Computed values

r²SCAN gives HgSiSe (Pmn21, orthorhombic) (remark: without LO-TO splitting) a maximum zone-center phonon frequency (no LO-TO splitting) of 303 cm⁻¹.
PBEsol predicts that Au4V (C2/m, monoclinic) has a magnetization M of 0.00 μ_B/atom. When Au4V (phase not stated) is measured, the saturation moment per atom is 0.166 μB (4.2 K, at 44 kOe, ordered by annealing under compression).
HSE06 gives AlAcLi2Te3S (Cm, monoclinic) a calculated band gap of 2.23 eV.
PET-OMAD-S (machine-learned potential) predicts that Cd2Pb2S3Se (R-3m, rhombohedral) has a formation energy per atom of -0.52 eV per atom.
LDA gives Al2ZnAu2Sr (C2/m, monoclinic) a density of states N(E) averaged over approximately E_F ± 0.4 eV of 0.333 states/eV per atom.
r2SCAN+SOC predicts that Au2Pt3 (R-3m, rhombohedral) ([11-20], [0001] shear strain component = +4.5%) has a density of states N(E) averaged over approximately E_F ± 0.2 eV of 0.865 states/eV per atom.
r²SCAN gives In2CoSc3 (P4/mmm, tetragonal) (under biaxial strain of +1.2% in the (110) plane) an average volume per atom of 20.5 A^3/atom.
vdW-DF predicts that RbTlPdF3Br (Pm) (+1% biaxial strain in the (001) plane) has a calculated direct band gap of 1.081 eV.
PBEsol predicts that In2RbCsCl6 (Cm, monoclinic) has a lowest Γ-point phonon frequency excluding acoustic modes (imaginary reported as negative) of 35.10 cm⁻¹, an average high-frequency dielectric constant of 2.784 and an orientationally averaged refractive index in the long-wavelength limit of 1.668.
rev-vdW-DF2 gives AlRuBiLaO6 (R3, rhombohedral) a density of states N(E) averaged over approximately E_F ± 0.2 eV of 0.460 states/eV per atom, a spin polarization ratio near the Fermi energy of -87.00 % and a highest spin moment of any atom of 0.733 μ_B.
rev-vdW-DF2 predicts that AlAg8 (I4/mmm, tetragonal) (under biaxial strain of -1.5% in the (110) plane) has a density of states N(E) averaged over approximately E_F ± 0.2 eV of 0.273 states/eV per atom.
PBEsol gives ZnMg3O4 (Pmm2, orthorhombic) (remark: without LO-TO splitting) a maximum zone-center phonon frequency (no LO-TO splitting) of 549 cm⁻¹.
PET-MAD-S 1.6 (machine-learned potential) gives Mg3Be3Se4Te2 (P3m1) (on the lattice of Cd3Be3Se4Te2) a lowest Γ-point phonon frequency excluding acoustic modes (imaginary reported as negative) of 32.14 cm⁻¹.
M11 predicts that HfGeO4 (I-4m2) has a calculated band gap of 10.43 eV.
PBEsol predicts that Mo8W2NbTa (P-1, triclinic) has a formation energy per atom of -0.08 eV per atom.
HSE06 predicts that Zr4CN3 (R-3m, rhombohedral) ([0001], [1-100] shear strain component = +3%) has a density of states N(E) averaged over approximately E_F ± 0.2 eV of 0.250 states/eV per atom, a strain energy E_s of 6.441 meV per atom and a shearing stress of 5.685 GPa.